First-principles data

| Crystal | System | Method | Remark | Infrared intensity (per cell, field normal to the surface) [km/mol] |
|---|---|---|---|---|
| α-cristobalite SiO2(101) surface with 4.9 single silanol groups per nm² | band of the umbrella of CH3 bonded to C (2 modes per cell) at the reacting site after the step O-HfCl3* + iPrOH → O-HfCl2(OiPr)* + HCl (earlier: HfCl4 binds at O-H and loses Cl as HCl), 1.6 nm² supercell | r2SCAN+rVV10 | not checked against measurements; the product may have lower forms | 7.8 |